DFT results

At the r2SCAN meta-GGA level, tetragonal PbVNO₂ [P4/mmm] (using the PbTaNO₂ cell parameters) shows a magnetic moment of 0.00 μB per atom. At the r2SCAN meta-GGA level, tetragonal Y₃Fe₂B₂N₃ [I4/mmm] (ferromagnetic order) shows a magnetic moment of 0.30 μB per atom. At the DFT-LDA level, NpPt2Ge2 [I4/mmm] (remark: not the ground state) shows a magnetic moment of 0.78 μB per atom. According to HSE06 hybrid DFT, LaNi2S4 [I41/a] has a magnetic moment of 0.14 μB per atom. According to DFT (PBEsol), monoclinic Mn₂Fe₅Pt₃ [P2/m] (remark: doubtful) has a magnetic moment of 0.86 μB per atom. According to HSE06 hybrid DFT, tetragonal MnPd [P4/mmm] (biaxial ε∥ = +1%, (001) plane) (remark: not the ground state) has a magnetic moment of 2.34 μB per atom. At the DFT (PBEsol) level, orthorhombic Mn₃Fe₂Ni₂ [Imm2] (at a pressure of 20 GPa) (remark: doubtful) shows a magnetic moment of 0.17 μB per atom. At the DFT-LDA level, tetragonal Zr₂FeIr [P4/mmm] shows a magnetic moment of 0.19 μB per atom. According to LDA+SOC, tetragonal YMn₂C₂ [I4/mmm] has a magnetic moment of 0.11 μB per atom. According to r2SCAN meta-GGA, B2 MnRh (uud state) has a magnetic moment of 0.81 μB per atom. According to SCAN+rVV10, CrFe2Ni5 [I4/mmm] (-2% biaxial strain in the (001) plane) has a magnetic moment of 1.33 μB per atom. At the r2SCAN meta-GGA level, Ti3VO8 [C222] (-1.5% biaxial strain in the (100) plane) shows a magnetic moment of 0.08 μB per atom. According to DFT-LDA, cubic HfMnAuRh [F4̄3m] has a magnetic moment of 1.07 μB per atom. At the DFT (PBEsol) level, VMnFeZn [F-43m] (remark: doubtful) shows a magnetic moment of 0.48 μB per atom. According to HSE06 hybrid DFT, cubic ZnFeIr₂ [Fm3̄m] has a magnetic moment of 1.07 μB per atom. At the r2SCAN meta-GGA level, tetragonal Fe₃Cu [P4/mmm] (using the Fe₃Ir cell parameters) shows a magnetic moment of 2.10 μB per atom. According to r2SCAN+rVV10, cubic MnRhCoAl [F4̄3m] has a magnetic moment of 1.07 μB per atom. According to DFT (PBEsol), MnAu2Sn [Fm-3m] (-1.5% uniaxial strain along [111]) has a magnetic moment of 1.04 μB per atom. According to PBEsol+SOC, tetragonal YCo₂P₂ [P4/nmm] has a magnetic moment of 0.11 μB per atom. At the DFT (PBEsol) level, Ti2NbCu6Al3 [P4/mmm] (-1% biaxial strain in the (001) plane) (remark: doubtful) shows a magnetic moment of 0.08 μB per atom. According to BEEF-vdW, tetragonal MnFe₉CoPt [I4/mmm] (I4/mmm ordering, 0% unlike pairs) has a magnetic moment of 2.38 μB per atom. At the DFT (PBEsol) level, orthorhombic UPt [Cmcm] (biaxial ε∥ = +2.4%, (001) plane) (remark: doubtful: a label or description may not fit the structure that was computed) shows a magnetic moment of 0.54 μB per atom. As measured, unstrained UPt (CrB type, Cmcm) has a saturation moment per atom of 0.1 μB (approximate, magnetization). According to AM05, tetragonal TiCo₄Ge₃ [I4/mmm] has a magnetic moment of 0.28 μB per atom. According to revTPSS, rhombohedral Bi₂RuAlO₆ [R3̄] (biaxial ε∥ = +0.5%, (0001) plane) has a magnetic moment of 0.10 μB per atom. According to r2SCAN+rVV10, V4Nb2MoWS16 [Amm2] has a magnetic moment of 0.17 μB per atom. According to DFT (PBEsol), tetragonal CrCu₂ZnN [P4/mmm] (biaxially strained by -4.5% in the (001) plane, cell otherwise fixed) has a magnetic moment of 0.20 μB per atom. At the PBEsol+SOC level, PrAlH6 [R-3m] shows a magnetic moment of 0.24 μB per atom. At the vdW-DF level, cubic FeIr₃ [Pm3̄m] shows a magnetic moment of 0.85 μB per atom. At the rev-vdW-DF2+SOC level, trigonal TiMnTe₄ [P3̄m1] (biaxial ε∥ = -1.5%, (0001) plane) shows a magnetic moment of 0.42 μB per atom. According to r2SCAN meta-GGA, Ti2Cu3 [P4/nmm] has a magnetic moment of 0.08 μB per atom. According to r2SCAN meta-GGA, hexagonal FePdNi₆ [P6̄m2] has a magnetic moment of 0.99 μB per atom. According to OFR2, rhombohedral Hf₂CrMn₃ [R3̄m] (biaxial ε∥ = +2.4%, (101̄0) plane) (remark: doubtful) has a magnetic moment of 0.41 μB per atom.